Computed values

formula, symmetry, method, volume [A^3/atom]
ZrTaC₂, No. 123, PBE, 12.0